Relaxed structures from a DFT study of interstitial N at the threading edge (a-type) dislocation in AlN (P63mc)

They can include metastable forms and reference structures, such as a clean host or a free molecule. Learned potentials proposed many of the starting structures, and made any amorphous part.

The defect in the dipole's cell (Al340N341, charge +2, net moment 1 μB), relaxed in r2SCAN:
681
Lattice="26.4386 0 -0.0002 1.6211 26.9622 -0.0001 0 0 9.9566" pbc="T T T"
Al 24.223 21.94 0.049
Al 23.554 18.897 0.062
Al 20.87 18.952 0.119
Al 20.086 21.994 0.057
N 8.99 9.063 1.819
N 22.213 16.178 1.838
N 18.906 0.197 1.897
N 22.178 0.153 1.897
N 25.479 0.249 1.896
N 2.367 0.416 1.895
N 15.587 0.369 1.894
N 5.689 0.586 1.897
N 12.272 0.557 1.897
N 8.981 0.655 1.898
N 20.563 2.819 1.892
N 23.8 2.826 1.892
N 0.636 2.927 1.894
N 17.314 2.901 1.895
N 3.954 3.094 1.898
N 14.012 3.074 1.897
N 7.314 3.296 1.902
N 10.662 3.288 1.902
N 19.002 5.513 1.89
N 22.185 5.473 1.888
N 25.377 5.513 1.89
N 2.167 5.636 1.896
N 15.793 5.633 1.896
N 5.467 5.853 1.905
N 12.507 5.851 1.905
N 8.988 6.259 1.92
N 20.658 8.177 1.881
N 23.729 8.171 1.881
N 17.61 8.277 1.882
N 26.789 8.262 1.882
N 3.354 8.449 1.883
N 14.62 8.462 1.883
N 6.226 8.741 1.86
N 11.752 8.745 1.859
N 19.214 10.944 1.875
N 22.198 10.865 1.874
N 25.189 10.92 1.874
N 1.699 11.107 1.877
N 16.276 11.139 1.877
N 4.602 11.361 1.873
N 13.374 11.376 1.872
N 7.494 11.618 1.862
N 10.484 11.622 1.861
N 20.726 13.592 1.869
N 23.683 13.566 1.867
N 17.819 13.818 1.877
N 26.601 13.762 1.874
N 3.067 14.014 1.876
N 14.908 14.042 1.875
N 5.993 14.232 1.87
N 11.982 14.243 1.869
N 8.988 14.31 1.867
N 25.086 16.391 1.869
N 19.354 16.484 1.877
N 1.534 16.673 1.88
N 16.442 16.717 1.877
N 4.476 16.874 1.875
N 13.495 16.895 1.874
N 7.475 16.98 1.873
N 10.497 16.987 1.873
N 23.558 18.995 1.913
N 26.353 19.312 1.876
N 18.073 19.372 1.874
N 2.873 19.507 1.88
N 15.089 19.541 1.878
N 5.909 19.627 1.879
N 12.051 19.645 1.878
N 8.981 19.674 1.878
N 20.118 21.94 1.902
N 27.381 22.04 1.894
N 16.927 22.112 1.889
N 4.18 22.207 1.889
N 7.379 22.305 1.887
N 10.559 22.323 1.886
N 13.735 22.258 1.886
N 22.147 24.427 1.907
N 25.506 24.52 1.899
N 18.773 24.639 1.895
N 2.411 24.713 1.895
N 15.469 24.816 1.893
N 5.708 24.873 1.893
N 12.208 24.941 1.892
N 8.967 24.96 1.892
N 20.979 19.129 1.971
N 24.033 21.786 1.953
Al 7.747 7.897 2.433
Al 10.233 7.896 2.432
Al 18.488 21.142 2.442
Al 18.927 2.009 2.471
Al 22.18 1.967 2.471
Al 25.454 2.051 2.473
Al 2.323 2.207 2.475
Al 15.633 2.167 2.472
Al 5.658 2.382 2.475
Al 12.309 2.358 2.474
Al 8.985 2.463 2.476
Al 20.585 4.619 2.474
Al 23.787 4.625 2.474
Al 0.574 4.718 2.476
Al 17.377 4.699 2.474
Al 3.845 4.877 2.479
Al 14.12 4.862 2.477
Al 7.197 5.075 2.497
Al 10.779 5.069 2.497
Al 19.103 7.309 2.478
Al 22.192 7.267 2.477
Al 25.286 7.306 2.478
Al 1.919 7.424 2.48
Al 16.048 7.426 2.479
Al 4.92 7.613 2.474
Al 13.057 7.614 2.473
Al 20.685 9.965 2.477
Al 23.709 9.958 2.477
Al 17.688 10.072 2.478
Al 26.716 10.053 2.478
Al 3.233 10.249 2.477
Al 14.745 10.266 2.475
Al 6.132 10.521 2.471
Al 11.847 10.527 2.47
Al 8.99 10.761 2.472
Al 22.198 12.637 2.477
Al 19.214 12.725 2.477
Al 25.191 12.695 2.478
Al 1.688 12.9 2.476
Al 16.294 12.939 2.475
Al 4.595 13.153 2.474
Al 13.385 13.17 2.473
Al 7.508 13.374 2.476
Al 10.47 13.379 2.476
Al 20.71 15.348 2.48
Al 23.7 15.315 2.48
Al 26.612 15.542 2.478
Al 17.821 15.612 2.475
Al 3.069 15.808 2.476
Al 14.912 15.838 2.474
Al 6.004 16.009 2.476
Al 11.972 16.02 2.474
Al 8.988 16.083 2.475
Al 22.217 17.872 2.481
Al 25.063 18.15 2.489
Al 19.422 18.277 2.491
Al 1.464 18.465 2.48
Al 16.522 18.514 2.472
Al 4.428 18.659 2.476
Al 13.539 18.681 2.472
Al 7.458 18.762 2.473
Al 10.508 18.768 2.473
Al 22.569 20.506 2.538
Al 25.859 21.044 2.477
Al 2.627 21.279 2.471
Al 15.283 21.324 2.463
Al 5.81 21.408 2.47
Al 12.125 21.43 2.469
Al 8.973 21.458 2.47
Al 23.853 23.63 2.475
Al 20.397 23.683 2.452
Al 27.237 23.826 2.471
Al 17.072 23.904 2.459
Al 4.101 23.992 2.471
Al 13.806 24.048 2.468
Al 7.356 24.092 2.471
Al 10.58 24.113 2.47
Al 22.155 26.27 2.468
Al 25.47 26.338 2.471
Al 18.83 26.434 2.465
Al 2.362 26.505 2.472
Al 15.514 26.614 2.469
Al 5.68 26.665 2.472
Al 12.228 26.739 2.471
Al 8.967 26.756 2.472
N 7.773 7.818 4.321
N 10.208 7.817 4.321
N 8.99 10.737 4.335
N 22.223 17.824 4.322
N 18.924 2.029 4.383
N 22.181 1.986 4.383
N 25.458 2.077 4.382
N 2.328 2.24 4.384
N 15.627 2.196 4.384
N 5.668 2.421 4.39
N 12.299 2.394 4.39
N 8.985 2.494 4.391
N 20.585 4.632 4.378
N 23.788 4.641 4.378
N 0.576 4.74 4.38
N 17.375 4.716 4.38
N 3.852 4.908 4.386
N 14.113 4.889 4.386
N 7.241 5.128 4.398
N 10.736 5.121 4.397
N 19.101 7.308 4.37
N 22.192 7.269 4.37
N 25.289 7.309 4.37
N 1.927 7.42 4.369
N 16.039 7.418 4.369
N 4.946 7.592 4.361
N 13.031 7.591 4.361
N 20.681 9.957 4.365
N 23.712 9.951 4.365
N 26.728 10.04 4.365
N 17.677 10.055 4.365
N 3.251 10.226 4.365
N 14.728 10.24 4.365
N 6.148 10.494 4.356
N 11.832 10.499 4.355
N 22.197 12.626 4.362
N 19.199 12.705 4.362
N 25.205 12.679 4.362
N 1.708 12.877 4.365
N 16.274 12.912 4.365
N 4.614 13.129 4.362
N 13.367 13.144 4.362
N 7.518 13.355 4.352
N 10.461 13.359 4.351
N 20.698 15.324 4.36
N 23.709 15.296 4.358
N 26.626 15.522 4.363
N 17.802 15.581 4.364
N 3.08 15.788 4.366
N 14.9 15.817 4.364
N 6.012 15.994 4.361
N 11.964 16.004 4.36
N 8.987 16.071 4.359
N 25.062 18.123 4.353
N 19.388 18.217 4.361
N 1.452 18.451 4.371
N 16.524 18.497 4.369
N 4.423 18.651 4.37
N 13.54 18.671 4.367
N 7.456 18.758 4.367
N 10.507 18.764 4.367
N 18.472 21.13 4.382
N 25.828 21.061 4.398
N 2.609 21.287 4.387
N 15.29 21.326 4.379
N 5.803 21.418 4.378
N 12.13 21.436 4.375
N 8.973 21.467 4.375
N 23.864 23.64 4.39
N 20.403 23.736 4.379
N 27.23 23.847 4.388
N 17.076 23.923 4.382
N 4.098 24.015 4.383
N 7.356 24.113 4.381
N 10.582 24.131 4.379
N 13.809 24.066 4.381
N 22.156 26.285 4.389
N 25.471 26.362 4.386
N 2.363 26.536 4.384
N 18.828 26.468 4.383
N 15.51 26.643 4.384
N 5.685 26.697 4.385
N 8.969 26.784 4.385
N 12.227 26.765 4.384
N 22.601 20.584 4.54
Al 8.987 6.227 4.883
Al 24.121 21.845 4.942
Al 18.904 0.228 4.96
Al 22.181 0.185 4.96
Al 25.486 0.285 4.961
Al 2.371 0.448 4.962
Al 15.581 0.401 4.961
Al 5.692 0.609 4.961
Al 12.268 0.579 4.959
Al 8.981 0.671 4.96
Al 20.564 2.841 4.96
Al 17.314 2.924 4.959
Al 23.802 2.851 4.96
Al 0.636 2.954 4.96
Al 3.95 3.118 4.96
Al 14.014 3.096 4.959
Al 7.314 3.314 4.956
Al 10.66 3.305 4.955
Al 19.008 5.523 4.959
Al 22.186 5.485 4.96
Al 25.372 5.526 4.959
Al 2.154 5.646 4.959
Al 15.806 5.64 4.958
Al 5.446 5.843 4.951
Al 12.527 5.84 4.95
Al 20.658 8.174 4.963
Al 23.73 8.169 4.963
Al 17.608 8.27 4.963
Al 26.791 8.257 4.963
Al 3.359 8.441 4.965
Al 14.615 8.451 4.964
Al 6.241 8.743 4.969
Al 11.738 8.747 4.969
Al 8.99 9.057 5.002
Al 19.205 10.926 4.966
Al 22.198 10.852 4.967
Al 25.197 10.905 4.967
Al 1.711 11.088 4.965
Al 16.264 11.116 4.963
Al 4.613 11.346 4.965
Al 13.364 11.36 4.964
Al 7.504 11.611 4.966
Al 10.475 11.614 4.966
Al 23.691 13.541 4.972
Al 20.715 13.564 4.971
Al 26.619 13.737 4.967
Al 17.798 13.785 4.965
Al 3.085 13.993 4.965
Al 14.891 14.02 4.963
Al 6.007 14.219 4.965
Al 11.969 14.229 4.964
Al 8.988 14.304 4.964
Al 22.212 16.138 4.996
Al 19.326 16.419 4.974
Al 25.102 16.354 4.976
Al 1.549 16.649 4.968
Al 16.426 16.692 4.966
Al 4.487 16.86 4.967
Al 13.484 16.879 4.965
Al 7.479 16.974 4.965
Al 10.493 16.98 4.964
Al 20.943 18.908 4.959
Al 23.544 18.894 4.957
Al 18.068 19.346 4.986
Al 26.339 19.288 4.987
Al 2.866 19.496 4.973
Al 15.089 19.529 4.968
Al 5.907 19.625 4.968
Al 12.051 19.642 4.965
Al 8.98 19.675 4.965
Al 16.907 22.132 4.967
Al 19.959 22.067 5.025
Al 27.389 22.061 4.974
Al 4.18 22.223 4.967
Al 7.379 22.317 4.964
Al 10.559 22.333 4.963
Al 13.733 22.269 4.964
Al 22.153 24.467 4.966
Al 25.521 24.566 4.966
Al 2.417 24.745 4.964
Al 18.754 24.688 4.963
Al 15.463 24.841 4.961
Al 5.711 24.897 4.963
Al 8.968 24.977 4.961
Al 12.206 24.958 4.961
Al 22.361 20.595 6.671
N 6.235 8.739 6.832
N 11.743 8.742 6.832
N 8.99 9.059 6.826
N 4.603 11.361 6.85
N 13.373 11.375 6.849
N 7.494 11.618 6.838
N 10.483 11.621 6.838
N 20.728 13.603 6.848
N 23.679 13.58 6.848
N 5.993 14.232 6.848
N 11.982 14.243 6.848
N 8.988 14.31 6.847
N 23.539 19.036 6.806
N 20.955 19.145 6.779
N 20.254 21.889 6.819
N 18.907 0.194 6.875
N 22.179 0.155 6.875
N 25.48 0.25 6.873
N 2.367 0.416 6.873
N 15.593 0.361 6.873
N 5.689 0.586 6.875
N 12.274 0.556 6.874
N 8.982 0.656 6.876
N 20.562 2.819 6.87
N 23.8 2.827 6.871
N 0.636 2.927 6.872
N 17.314 2.9 6.872
N 3.953 3.094 6.875
N 14.014 3.072 6.875
N 7.313 3.298 6.878
N 10.663 3.289 6.878
N 19.002 5.514 6.868
N 22.185 5.473 6.866
N 25.377 5.514 6.869
N 2.167 5.637 6.875
N 15.793 5.633 6.875
N 12.511 5.849 6.887
N 5.463 5.852 6.887
N 8.988 6.251 6.913
N 20.658 8.179 6.859
N 23.729 8.173 6.859
N 17.608 8.279 6.859
N 26.79 8.264 6.859
N 3.358 8.45 6.854
N 14.616 8.462 6.853
N 19.215 10.948 6.853
N 22.198 10.87 6.853
N 25.188 10.925 6.853
N 1.698 11.108 6.854
N 16.275 11.139 6.854
N 17.82 13.82 6.854
N 26.598 13.768 6.853
N 3.066 14.015 6.854
N 14.908 14.042 6.853
N 22.209 16.231 6.855
N 25.082 16.408 6.852
N 19.352 16.49 6.856
N 1.533 16.675 6.857
N 16.442 16.717 6.855
N 4.476 16.874 6.854
N 13.496 16.895 6.852
N 7.475 16.98 6.852
N 10.497 16.986 6.851
N 26.341 19.321 6.867
N 18.073 19.374 6.862
N 2.867 19.506 6.859
N 15.093 19.541 6.855
N 5.907 19.626 6.857
N 12.052 19.645 6.856
N 8.98 19.674 6.856
N 23.991 21.803 6.85
N 27.364 22.038 6.878
N 16.956 22.108 6.867
N 4.175 22.205 6.868
N 7.378 22.304 6.865
N 10.56 22.323 6.864
N 13.743 22.257 6.865
N 22.155 24.432 6.885
N 25.504 24.52 6.88
N 18.79 24.612 6.872
N 2.41 24.712 6.873
N 15.474 24.811 6.87
N 5.708 24.873 6.871
N 12.209 24.94 6.87
N 8.967 24.96 6.87
Al 18.926 2.007 7.45
Al 22.181 1.968 7.45
Al 25.016 18.184 7.449
Al 19.441 18.289 7.447
Al 18.52 21.129 7.438
Al 25.8 21.057 7.434
Al 2.616 21.278 7.446
Al 15.294 21.321 7.445
Al 5.808 21.408 7.448
Al 12.129 21.429 7.447
Al 8.973 21.458 7.448
Al 23.855 23.611 7.438
Al 20.435 23.671 7.441
Al 27.233 23.825 7.448
Al 17.078 23.9 7.445
Al 4.099 23.991 7.449
Al 13.808 24.047 7.447
Al 7.356 24.092 7.449
Al 10.581 24.112 7.449
Al 22.158 26.272 7.448
Al 25.469 26.338 7.446
Al 18.838 26.421 7.448
Al 2.361 26.504 7.45
Al 15.516 26.61 7.448
Al 12.229 26.738 7.45
Al 25.454 2.051 7.451
Al 2.323 2.207 7.453
Al 15.636 2.162 7.452
Al 5.657 2.383 7.455
Al 12.311 2.357 7.454
Al 8.986 2.464 7.455
Al 20.585 4.619 7.452
Al 23.787 4.626 7.453
Al 0.573 4.719 7.455
Al 17.377 4.699 7.454
Al 3.844 4.876 7.463
Al 14.123 4.86 7.462
Al 7.197 5.076 7.488
Al 10.78 5.069 7.488
Al 19.103 7.31 7.455
Al 22.191 7.268 7.455
Al 25.286 7.308 7.456
Al 1.919 7.426 7.459
Al 16.047 7.427 7.458
Al 4.917 7.615 7.465
Al 13.06 7.615 7.464
Al 7.737 7.911 7.488
Al 10.242 7.91 7.488
Al 20.685 9.967 7.456
Al 23.708 9.96 7.456
Al 17.689 10.074 7.456
Al 26.715 10.056 7.457
Al 3.232 10.25 7.457
Al 14.746 10.267 7.455
Al 6.132 10.523 7.459
Al 11.847 10.529 7.458
Al 8.99 10.771 7.467
Al 22.198 12.644 7.456
Al 19.217 12.73 7.456
Al 25.188 12.703 7.456
Al 1.685 12.903 7.454
Al 16.295 12.94 7.453
Al 4.594 13.154 7.454
Al 13.385 13.169 7.453
Al 7.508 13.374 7.458
Al 10.471 13.378 7.457
Al 23.694 15.336 7.46
Al 20.711 15.364 7.461
Al 17.821 15.615 7.455
Al 26.606 15.552 7.455
Al 3.066 15.809 7.454
Al 14.912 15.838 7.452
Al 6.003 16.009 7.455
Al 11.972 16.02 7.454
Al 8.987 16.083 7.454
Al 22.213 17.97 7.467
Al 1.452 18.467 7.458
Al 16.522 18.511 7.455
Al 4.424 18.659 7.454
Al 13.541 18.681 7.451
Al 7.457 18.762 7.452
Al 10.508 18.769 7.451
Al 5.68 26.665 7.45
Al 8.967 26.757 7.45
N 19.108 7.308 9.348
N 22.192 7.27 9.348
N 25.282 7.309 9.348
N 1.906 7.421 9.346
N 16.061 7.418 9.346
N 4.887 7.594 9.342
N 13.092 7.592 9.342
N 7.705 7.834 9.334
N 10.275 7.832 9.334
N 20.683 9.959 9.343
N 23.71 9.954 9.343
N 26.722 10.043 9.343
N 17.682 10.058 9.344
N 3.24 10.227 9.344
N 14.738 10.241 9.344
N 6.136 10.489 9.336
N 11.844 10.493 9.336
N 8.99 10.731 9.315
N 22.197 12.633 9.34
N 19.203 12.711 9.34
N 25.199 12.688 9.34
N 1.704 12.88 9.343
N 16.277 12.913 9.343
N 4.61 13.128 9.341
N 13.369 13.143 9.34
N 7.517 13.348 9.332
N 10.462 13.351 9.332
N 20.695 15.339 9.335
N 23.701 15.317 9.332
N 26.624 15.526 9.341
N 17.798 15.58 9.342
N 3.079 15.788 9.344
N 14.899 15.816 9.343
N 6.012 15.991 9.34
N 11.963 16.002 9.339
N 8.987 16.067 9.338
N 22.187 17.928 9.335
N 25.04 18.139 9.331
N 19.387 18.218 9.337
N 1.449 18.452 9.349
N 16.516 18.496 9.347
N 4.422 18.65 9.348
N 13.538 18.671 9.345
N 7.456 18.757 9.346
N 10.507 18.763 9.345
N 18.923 2.027 9.361
N 22.181 1.988 9.361
N 25.459 2.082 9.36
N 2.328 2.24 9.363
N 15.629 2.192 9.362
N 5.667 2.418 9.369
N 12.301 2.39 9.368
N 8.986 2.493 9.37
N 20.586 4.632 9.356
N 23.787 4.641 9.356
N 0.574 4.74 9.358
N 17.377 4.714 9.359
N 3.848 4.904 9.367
N 14.118 4.884 9.367
N 7.232 5.122 9.377
N 10.746 5.114 9.377
N 18.489 21.141 9.357
N 25.828 21.08 9.379
N 2.613 21.287 9.362
N 15.296 21.327 9.356
N 5.804 21.417 9.356
N 12.132 21.436 9.353
N 8.973 21.467 9.353
N 20.411 23.727 9.359
N 23.885 23.669 9.376
N 17.077 23.924 9.362
N 27.234 23.855 9.366
N 4.099 24.015 9.362
N 7.357 24.113 9.359
N 10.582 24.131 9.358
N 13.81 24.066 9.359
N 22.157 26.29 9.368
N 25.477 26.379 9.362
N 2.365 26.538 9.362
N 18.83 26.457 9.36
N 15.511 26.64 9.362
N 5.685 26.696 9.363
N 8.969 26.783 9.363
N 12.227 26.764 9.363
N 21.539 20.733 9.624
N 22.811 20.698 9.611
Al 8.987 6.286 9.833
Al 18.902 0.226 9.937
Al 22.181 0.189 9.938
Al 25.49 0.292 9.939
Al 2.372 0.449 9.94
Al 15.584 0.395 9.937
Al 5.692 0.608 9.939
Al 12.269 0.578 9.937
Al 8.981 0.671 9.937
Al 20.563 2.841 9.938
Al 17.314 2.923 9.937
Al 23.803 2.852 9.938
Al 0.637 2.955 9.938
Al 3.951 3.118 9.938
Al 14.015 3.094 9.937
Al 7.314 3.317 9.932
Al 10.661 3.308 9.932
Al 19.009 5.524 9.937
Al 22.186 5.485 9.938
Al 25.372 5.527 9.937
Al 2.152 5.649 9.934
Al 15.809 5.642 9.933
Al 5.444 5.859 9.917
Al 12.529 5.854 9.916
Al 20.661 8.176 9.941
Al 23.727 8.171 9.941
Al 17.618 8.271 9.941
Al 26.781 8.259 9.942
Al 3.338 8.438 9.943
Al 14.636 8.447 9.942
Al 6.219 8.712 9.935
Al 11.76 8.714 9.934
Al 8.99 9.005 9.917
Al 19.209 10.931 9.944
Al 22.198 10.857 9.945
Al 25.193 10.911 9.944
Al 1.705 11.09 9.943
Al 16.268 11.118 9.942
Al 4.609 11.343 9.942
Al 13.367 11.356 9.941
Al 7.503 11.594 9.944
Al 10.476 11.597 9.944
Al 20.717 13.575 9.949
Al 23.686 13.556 9.948
Al 26.617 13.74 9.945
Al 17.799 13.786 9.943
Al 3.084 13.993 9.943
Al 14.892 14.02 9.941
Al 6.007 14.215 9.943
Al 11.969 14.225 9.942
Al 8.988 14.297 9.941
Al 22.203 16.182 9.938
Al 19.319 16.427 9.947
Al 25.102 16.36 9.948
Al 1.549 16.65 9.947
Al 16.424 16.693 9.944
Al 4.488 16.858 9.945
Al 13.483 16.879 9.943
Al 7.479 16.971 9.943
Al 10.492 16.978 9.942
Al 18.061 19.356 9.945
Al 2.866 19.496 9.95
Al 15.087 19.532 9.946
Al 5.907 19.624 9.945
Al 12.05 19.642 9.943
Al 8.98 19.674 9.943
Al 16.93 22.129 9.941
Al 27.402 22.067 9.944
Al 4.183 22.223 9.944
Al 7.38 22.316 9.942
Al 10.56 22.333 9.94
Al 13.737 22.268 9.94
Al 22.147 24.472 9.944
Al 25.534 24.594 9.94
Al 2.42 24.749 9.943
Al 18.77 24.666 9.941
Al 15.466 24.838 9.939
Al 5.712 24.897 9.941
Al 8.968 24.977 9.94
Al 12.207 24.957 9.939
Al 26.339 19.295 9.952
